First-principles data

- a-InGaZnO (In:Ga:Zn = 1:3:6), O atom (bonded to 2 In and 2 Zn; 2.84 Å from the defect) at interstitial H (charge -1; as H on metal; nearest metals Zn at 1.7 Å, Zn at 1.7 Å, Zn at 2.9 Å, Ga at 3.0 Å and Zn at 3.3 Å): r2SCAN (remark: such values missed their lab check; a learned potential made the glass; usually not the lowest form at this charge; includes a lasting rearrangement of the glass) NQCC C_Q for ¹⁷O 2.54 MHz, asymmetry parameter of the nuclear quadrupole interaction 0.53
- amorphous In-Zn oxide (In:Zn = 5:1), O atom (bonded to 3 In and 1 Zn; 2.64 Å from the defect) at an O vacancy holding one H (charge +1; as H on metal; the missing O was bonded to 4 In and 1 Zn; nearest metals Zn at 1.9 Å, In at 2.4 Å, In at 2.6 Å, In at 2.8 Å and In at 2.8 Å): LAK on r2SCAN geometries (remark: such values missed their lab check; a learned potential made the glass) NQCC C_Q for ¹⁷O -1.72 MHz